When SiH₂Cl₂_ads → SiHCl₂_ads + H_ads on silicon-terminated CoSi₂(111) is calculated with harmonic transition-state theory on RPBE//rev-vdW-DF2 (remark: the saddle is mainly another motion than the bond's breaking), the log10 of the backward rate constant in s⁻¹ (300 °C, per site at unit coverages) is 3.3 and the log10 of the reaction probability per collision from the gas (300 °C) is -8.4.

When Ga substitutional at the S site of freestanding single-layer 2H-MoS₂ is calculated with dielectric-dependent range-separated hybrid r2SCAN (remark: such values missed their lab check), the transition level above valence band (+1/0) is 0.97 eV, the transition level below conduction band (+1/0) is 1.79 eV, the transition level relative to the vacuum level (+1/0) is -5.69 eV, the transition level above valence band (0/-1) is 1.95 eV, the transition level below conduction band (0/-1) is 0.80 eV and the transition level relative to the vacuum level (0/-1) is -4.71 eV.

We ran r2SCAN+rVV10 on the etch step (*F)2(*O)3AlF → the surface without it + AlF3(g) (AlF3 leaving; once the site has reacted with 3 HF) on clean α-Al₂O₃(0001) surface (A = 1.37 nm² per surface cell) (remark: not checked against measurements; it's only for a move to another site; the saddle may be that of another motion) and found that its activation barrier is 3.84 eV.

When the etch step (*Ge)(*Si)GeCl2 + HCl(g) → (*Si)GeCl3 + *GeH (HCl breaking the Ge-Ge back bond; once the site has reacted with 1 HCl) on Cl-terminated Si₀.₅Ge₀.₅(100)-(2×1) with one Cl per dimer atom (at the Ge that starts bonded to Cl at 2.17, Cl at 2.18, Si at 2.41 and Ge at 2.45 Å, whose 2.45 Å bond breaks, 1.22 nm² cell) is calculated with RPBE//r2SCAN+rVV10 (remark: not checked against measurements; includes the strain of a crowded layer; one random arrangement of the alloy), the adsorption energy before reaction (negative if bound) is 0.08 eV and the reaction energy (from the separated reactants to the product) is 0.77 eV.

When indium-doped ZrO₂, monoclinic P21/c polymorph, 12.5% cation-site substitution, 3.12% of O sites vacant as compensation (zero stress, one Zr₂₈In₄O₆₂ special quasirandom structure (SQS)) is calculated with LDA (remark: not checked against measurements), the energy relative to the polar Pca21 phase is -32.8 meV per formula unit.

When gaseous NiCl2(C2H4) is calculated with ωB97M-V//PBE0-D3(BJ), the ground-state spin multiplicity is 3.

We ran LAK on r2SCAN geometries on an O atom (bonded to 1 In, 1 Ga and 1 Zn; to 2 In, 1 Ga and 1 Zn without the defect; 2.63 Å from the defect) at an O vacancy holding two H (charge +2; as one H on metal and a hydroxyl; the missing O was bonded to 2 In and 2 Zn; nearest metals Zn at 1.9 Å, Zn at 2.0 Å, In at 2.3 Å, In at 2.7 Å and Ga at 3.5 Å) in amorphous InGaZnO4 of low density (5.24 g/cm³) (remark: such values missed their lab check; a learned potential made the glass) and found that its quadrupole coupling C_Q of ¹⁷O is 3.66 MHz.

When an O atom (neighbours Ga at 1.83 Å (which has 4 O), Zn at 1.99 Å (4 O), Zn at 2.08 Å (5 O), Ga at 2.21 Å (5 O)) in In-Ga-Zn oxide (amorphous, 1:3:6 metal atomic ratio) (pristine, quenched model 2, 1 eV broadening, energies calibrated against the measured ZnO peak) is calculated with r2SCAN with a full core hole (remark: not checked against measurements; a learned potential made the glass), the peak cross-section of the O K-edge absorption (1st of 3 peaks) is 1.29 Mb, the peak cross-section of the O K-edge absorption (2nd of 3 peaks) is 0.59 Mb and the peak cross-section of the O K-edge absorption (3rd of 3 peaks) is 0.41 Mb.

We ran B2GP-PLYP-D3(BJ)//ωB97X-D3(BJ) on free-electron attachment to vapor-phase CF₃CF₂CH₃ releasing one fluorine atom and leaving CH₃CF₂CF₂⁻ as a loosely bound adduct of its fragments (parent molecule: 1,1,1,2,2-pentafluoropropane) (remark: not checked against measurements) and found that its thermochemical threshold energy at 0 K is 3.73 eV.

We ran ωB97X-D3(BJ) on the transition state for SiCl(CH₃)₃ + cyclo[OSiH₂OSiH₂OSiH₂] → Si(CH₃)₃(OSiH₂OSiH₂OSiH₂Cl) in the gas phase (singlet path; second reactant: a molecular model of a siloxane ring of three Si; surface modeled: silica) and found that its Si-Cl distance (forming bond) is 2.62 Å and its Si-Cl Mayer bond order (forming bond) is 0.37.

When a surface C atom (bonded to 3 H and Si; level with the surface's top heavy atom; one of 9 alike) of Si(111) with a full monolayer of CH₃ in on-top sites is calculated with PBEsol ΔSCF on r2SCAN+rVV10 geometries, the core-level C 1s binding energy (from the vacuum level, calibrated to one measured line) is 288.10 eV.

We ran harmonic transition-state theory on rev-vdW-DF2 on CH₃CHCH₂* → CH₃CHCH* + H* on N/Ti-terminated TiN(100) (remark: this method missed its lab check on barriers) and found that its log10 of the forward rate constant in s⁻¹ (200 °C) is -1.3, its log10 of the forward rate constant in s⁻¹ (300 °C) is 1.1, its log10 of the forward rate constant in s⁻¹ (400 °C) is 2.9, its log10 of the backward rate constant in s⁻¹ (300 °C, per site at unit coverages) is 9.4 and its log10 of the reaction probability per collision from the gas (300 °C) is -11.0.